Calculated properties

partially Br-exchanged GaN(10-10) (6.1 NH2 per nm² replaced by Br), originally with one NH2 on each top Ga and one H on each top N, 0.99 nm² cell by r2SCAN+rVV10 (remark: from a provisional projection) => mean ICOHP in the starting surface of the gallium–nitrogen back bonds that remain intact, surface Ga subsequently bonded to 1 added Br -5.46 eV, average Ga-N back-bond ICOHP after surface modification (unbroken bonds, surface Ga with 1 added Br) -5.43 eV
amorphous oxide with a metal composition of In:Ga:Zn = 5:1:6, O atom (bonded to 1 In, 1 Ga and 1 Zn; 2.31 Å from the defect) at interstitial H (charge +1; as a hydroxyl; nearest metals In at 2.6 Å, In at 2.7 Å, In at 2.7 Å, Zn at 2.9 Å and Ga at 2.9 Å) by r2SCAN (remark: not checked against measurements; a learned potential made the glass; includes a lasting rearrangement of the glass; without the cell's charged background, about 0.2 eV higher per unit of positive charge; with the core hole its sign may differ) => O 1s BE shift (initial state only) vs. mean O BE of the defect-free film -0.20 eV, initial-state chemical shift of the O 1s XPS binding energy from the same atom's defect-free value 0.10 eV
thermal ALD of W on W(110) from W((CH3)3CN)2(N(CH3)2)2, then NH3, doses: 10 Pa for 2 s then 100 Pa for 10 s, with 5 s purges by a mean-field microkinetic model on RPBE//rev-vdW-DF2 (worse than guessing on published processes) (remark: this model missed its lab check; the model has no sink for the precursor's carbon, so any that stays limits growth; no growth of W, with solid WC favoured; that may be false, as this functional puts deposition too far uphill) => net GPC (W, 100 °C) 0.00 atoms/nm²
additional Cl atom in a-Al60Ti40, mean over cells by r2SCAN (remark: not checked against measurements; a site's energy may be too low, if the glass itself settled; a most stable site has a host atom moved to another place, and a lower one may have been missed; the glass itself settled at a site, which makes this unsure; a learned potential made the glass) => zero-point shift in the most-stable-site solution energy relative to Cl2(g) 0.03 eV
HF-mediated Si–N bond cleavage in the SiF3-NHSiH3 cluster model of SiN_x in water, 1 further explicit water, etchant at 1 mol/L, associative path by ωB97M-V/SMD//B3LYP-D4 (remark: this method missed its lab check; no saddle was found, so a constrained structure stands in for it) => relative Gibbs energy of TS4 (Si-N bond breaking, 25 °C, separated reactants set to zero) 6.0 kJ/mol
amorphous oxide with a metal composition of In:Ga:Zn = 1:3:6, Zn atom (bonded to 4 O; 3.76 Å from the defect) at interstitial H (charge -1; as H on metal; nearest metals Zn at 1.6 Å, Zn at 1.8 Å, Zn at 2.6 Å, Ga at 2.9 Å and Ga at 3.4 Å) by HSE06 on r2SCAN geometries (remark: such values missed their lab check; a learned potential made the glass; usually not the lowest form at this charge; includes a lasting rearrangement of the glass) => C_Q (e²qQ/h) of ⁶⁷Zn -23.6 MHz
bixbyite indium(III) oxide, Te_O, charge +1, spin 1/2, about C1 symmetry, nucleus: In with 5 O at 2.08 to 2.28 Å and 1 Te at 3.06 Å, 3.06 Å from the atom with the most spin by PBEsol on HSE06 geometries (remark: this charge is never the stable one) => quadrupolar coupling constant CQ of ¹¹⁵In 167 MHz, ∫(ρ↑ − ρ↓) dV over the atom's Voronoi cell 0.074 electrons
aluminum nitride (AlN), Hf_Al–Mg_Al, in its lowest form at each charge by HSE06 (remark: not checked against measurements) => transition level ε(1-/0) measured from the VBM 5.34 eV, pressure dependence of the (0/-1) level above EV, d(ET − EV)/dP 13 meV/GPa, pressure derivative of the (0/-1) level depth below the conduction-band minimum 31 meV/GPa
product complex of the gas-phase abstraction Ru(PhEt)(chd) + F → Ru(cyclo[CH2CHCHCHCHCH])(PhEt) + HF, doublet; PhEt: ethylbenzene, chd: 1,3-cyclohexadiene by ωB97X-D3(BJ) => C-H internuclear distance for the bond broken in going from reactants to products 2.23 Å, Mayer bond order of the C–H bond broken in the reaction 0.05, r(F–H) for the bond made in the reaction 0.94 Å, Mayer bond order of the F–H bond formed in the reaction 0.89
zinc-blende aluminium phosphide, H_i, charge -1, no free-carrier scattering, 1e20 defects/cm³, 300 K, relaxation-time approximation by HSE06 (partly with r2SCAN force constants) + T-matrix and Boltzmann transport (remark: the same calculation in r2SCAN missed its lab check on dopants that give free carriers; the defect's scattering is probably a little low; rough, as an atom is too loosely held to be harmonic) => upper cutoff frequency for 50% of the cumulative phonon thermal conductivity 3.8 THz, MFP below which phonons contribute 50% of the lattice thermal conductivity 74 nm
bond scission CH3OH(a) → CH3O(a) + H(a) on Ru(10-15) with an ethylbenzene adlayer of 1.8 molecules/nm², 1.69 nm² cell, PhEt: ethylbenzene by RPBE//rev-vdW-DF2 (remark: the clean surface's cell may differ in width) => difference in gas-referenced transition-state energy between the covered and clean surfaces (covered − clean) 0.20 eV
HF2⁻ cleavage of Si-C in SiF3-CH2NH2(aq), a cluster model of a low-κ film as made or after plasma, 3 further explicit waters, etchant at 1 mol/L, associative path by ωB97M-V/SMD//B3LYP-D4 (remark: this method missed its lab check; the change with temperature is unreliable) => Gibbs free energy of activation ΔG‡ at 80 °C for the greatest climb from the reactants or any previously reached minimum 122.5 kJ/mol, decadic logarithm of the Eyring–Polanyi rate per bond in s⁻¹ at 80 °C with etchant at 1 mol dm⁻³ -5.3
As-substituted zinc blende GaN (2.08% of anion sites), stress-free, Ga48N47As cell by r2SCAN+rVV10 => Ga effective coordination number 4.0, average bond distance of Ga to its bonded neighbors 1.951 Å, N effective coordination number 4.0, average bond distance of N to its bonded neighbors 1.949 Å, As effective coordination number 4.0, average bond distance of As to its bonded neighbors 2.256 Å
short-circuited CoSi2/o-Hf0.5Zr0.5O2/CoSi2 heterostructure (polar Pca2_1 phase, Si-terminated electrodes, all layers (001)-oriented), 8 cation planes thick, ordered alloy, fluorite-type CoSi2 strained to fit the film, abrupt single-domain model, polarization counted from cubic fluorite, with 1/2 O removed and 1/2 F added for each outermost cation at its top interface, polarized toward the top interface, at the interface that the polarization points toward by r2SCAN+rVV10 (remark: not checked against measurements; the electrode is strained by up to 5.1%) => areal density of O(film)–Si(electrode) contacts 3.8 per nm², minimum O(film)–Si(electrode) interatomic distance d_min 1.76 Å, average O(film)–Si(electrode) contact distance 1.76 Å, areal density of Hf(film)–Si(electrode) contacts 15.1 per nm², minimum Hf(film)–Si(electrode) interatomic distance d_min 2.77 Å, average Hf(film)–Si(electrode) contact distance 3.00 Å
pristine Ti(0001), surface Ti atom (bonded to 9 Ti, and to Cl of the adsorbate; level with the adsorbate-free surface's top heavy atom; one of 5 alike) beside the adsorbed product of the step MoCl5 → MoCl4* + Cl*, coverage 0.84 per nm² by RPBE ΔSCF on r2SCAN+rVV10 geometries (remark: its lab check passed, but had no case like this; the product may have lower forms) => Ti 2p3/2 core-level binding energy relative to EF (calibrated against one experimental peak) 453.69 eV, EB(Ti 2p3/2) − EB(substrate Ti 2p3/2) -0.05 eV
rutile germania in P42/mnm, Al_Ge–Ga_Ge, in its lowest form at each charge by HSE06 (remark: the pair may not be bound; not checked against measurements) => shift of the defect formation energy on -1.5% hydrostatic volume change, q = -2, Fermi level pinned at the valence band maximum 93 meV, shift of the defect formation energy on +1.5% hydrostatic volume change, q = -2, Fermi level pinned at the valence band maximum -92 meV, ΔE_form (-2% biaxial strain, (001) plane, q = -2, EF at VBM) 186 meV, ΔE_form (+2% biaxial strain, (001) plane, q = -2, EF at VBM) -144 meV, change in defect formation energy at -1% strain under uniaxial stress along [100], charge state -2, Fermi level at the VBM 36 meV, change in defect formation energy at +1% strain under uniaxial stress along [100], charge state -2, Fermi level at the VBM -11 meV